First-principles data

a-Hf$_{0.5}$Zr$_{0.5}$O$_2$-coated a-SiO$_2$, Zr atom (bonded to 5 O at 1.94 to 2.25 Å and 1 Si at 2.88 Å; 2.0 Å from the defect's centre; 1.2 Å into the amorphous Hf0.5Zr0.5O2 from the interface) at an O vacancy (charge 0; 0.3 Å into the amorphous Hf0.5Zr0.5O2 from the interface) in a stack by HSE06 ΔSCF (remark: atoms' shifts narrowly missed their lab check; one small model of the interface) → defect-induced shift in the Zr 3d binding energy of the same atom -0.32 eV
ZrSiO4 (I41/amd), vacancy of O next to interstitial H, charge -1, atom: Zr with 1 H at 1.93 Å and 7 O at 2.17 to 2.53 Å, 1.8 Å from the defect by PBEsol ΔSCF on r2SCAN geometries (remark: such values missed their lab check, which had only other elements) → Zr 3d core-level binding energy shift from the defect-free crystal -1.37 eV
baddeleyite (ZrO$_2$), Al–C defect pair (Al$_\text{Zr}$–C$_\text{O}$), charge +1, on the O site with 3 Zr at 2.05 to 2.16 Å, atom: Zr with 6 O at 2.05 to 2.31 Å and 1 C at 2.39 Å, 2.2 Å from the defect by PBEsol ΔSCF on r2SCAN geometries (remark: such values missed their lab check, which had only other elements) → Zr 3d core-level binding energy shift from the defect-free crystal -0.49 eV
Hf$_{0.5}$Zr$_{0.5}$O$_2$/SiO$_2$ bilayer on (001) silicon, Zr atom (bonded to 6 O at 2.01 to 2.34 Å; 2.2 Å from the defect's centre; 3.1 Å into the amorphous Hf0.5Zr0.5O2 from the SiO2/Hf0.5Zr0.5O2 interface nearest the channel's lower face) at an O vacancy (charge 0; 0.9 Å into the amorphous Hf0.5Zr0.5O2 from the SiO2/Hf0.5Zr0.5O2 interface nearest the channel's lower face) in a stack by HSE06 ΔSCF (remark: atoms' shifts narrowly missed their lab check; one small model of the interface; without the defect, a final state kept from drawing electrons into an empty level; a final state kept from drawing electrons into an empty level) → defect-induced shift in the Zr 3d binding energy of the same atom -0.36 eV
HfZrO$_4$ (Pc), La–vacancy defect pair (La$_\text{Hf}$–V$_\text{O}$), polar orthorhombic phase, Hf and Zr in alternate (001) planes, charge -1, on the O site with 2 Hf at 2.04 to 2.13 Å and 1 Zr at 2.17 Å, atom: Zr with 6 O at 2.06 to 2.30 Å, 2.2 Å from the defect by r2SCAN ΔSCF (remark: such values missed their lab check, which had only other elements) → Zr 3d core-level binding energy shift from the defect-free crystal -1.49 eV, initial-state contribution to the Zr 3d core-level shift relative to the perfect crystal -0.74 eV, core-hole screening component of the zirconium 3d XPS chemical shift vs. the defect-free crystal -0.75 eV
a-ZrO$_2$-coated a-Al$_2$O$_3$, Zr atom (bonded to 6 O at 1.94 to 2.49 Å; 2.6 Å from the defect's centre; 0.5 Å into the amorphous ZrO2 from the interface) at an O vacancy (charge +2; 2.0 Å into the amorphous Al2O3 from the interface) in a stack by PBEsol ΔSCF on HSE06 geometries (remark: atoms' shifts narrowly missed their lab check; one small model of the interface; includes a wider rearrangement of the stack) → defect-induced shift in the Zr 3d binding energy of the same atom 0.39 eV, initial-state term of ΔE$_B$(Zr 3d) relative to the same atom in the defect-free model 0.39 eV, final-state relaxation contribution to the Zr 3d BE shift vs. the same atom with no defect 0.00 eV